Simulation summary

compound, space group, system, method, remark, result
tetragonal Ni2CoTa, #119, -, DFT (PBEsol), -, elastic constant C13 204.2 GPa; elastic constant C33 350.7 GPa; elastic constant C44 136.7 GPa; Poisson's ratio (Hill average) 0.317; longitudinal speed of sound in a polycrystal 5.598 km/s; transverse speed of sound in a polycrystal 2.899 km/s
Cd3Hg3SeTe5, Cm, -, TM, -, energy of formation -0.2 eV/atom
tetragonal SnAlMg4, #123, -, DFT (PBEsol), -, energy of formation 0.0 eV/atom
Y2CI2, R-3m, "neutral Y vacancy, 35-atom cell", HSE06+D3(BJ), -, calculated gap between filled and empty levels 0.589 eV; net spin moment of the cell 3 μB; largest spin moment on one atom 0.606 μB
tetragonal Ba3O2, #109, -, MACE-MPA-0 (machine-learned potential), -, lowest optical phonon at the zone centre (negative if imaginary) 20.09 cm⁻¹
tetragonal MnLiSb, #129, "neutral vacancy on the Sb sublattice, vs. pure elements, 24 atoms/cell", DFT (PBEsol), -, defect formation energy 3.0 eV
rhombohedral IrSr6Ba8, #148, "K atom occupying a Ba lattice site (12-fold site), 1/16 substitution", r2SCAN meta-GGA, -, density of states within about 0.4 eV of the Fermi level 1.208 states/eV per atom
monoclinic Al2GaP3, #6, "Se atom occupying a P lattice site (site 4 of 6), 1/12 substitution", AK13, -, calculated widest gap near the Fermi level 2.453 eV; calculated gap between filled and empty levels 0.000 eV
tetragonal Ir2RuW3, #123, "(101) facet, 10.7-Å-thick slab", DFT (PBEsol), -, surface energy 3.5 J/m2
tetragonal Al3Hf12Mg, #123, "neutral H interstitial, vs. pure elements, 32 atoms/cell", rev-vdW-DF2, doubtful: it includes the strain energy of another functional's geometry, defect formation energy -0.6 eV
orthorhombic SnMgKCsS4, #23, -, r2SCAN meta-GGA, -, bulk modulus 25 GPa
tetragonal Ru2ZrSi2, #139, -, DFT (PBEsol), -, lowest optical phonon at the zone centre (negative if imaginary) 103.8 cm⁻¹
MgVO3, Cmcm, -, MS0, -, calculated gap between filled and empty levels 2.362 eV
rhombohedral SrI2, #166, -, HISS, -, mean electron mass 0.62 m_e
orthorhombic Pd3TiCa2Sb4, #21, "P atom occupying a Sb lattice site (site 1 of 3), 1/12 substitution", DFT (PBEsol), -, lattice constant a 6.186 Å; lattice constant b 6.216 Å; lattice constant c 11.40 Å; mean distance from the doped site to its 4 nearest neighbours 2.451 Å; change in volume per atom -1.873 %
RhPt8, I4/mmm, "Ag substituting for Pt (next to 11 Pt and 1 Rh), 1 in 24", DFT-LDA, "doubtful: the average over energy may be far from the value at the Fermi level itself, and can even change the other way", density of states within about 0.4 eV of the Fermi level 1.555 states/eV per atom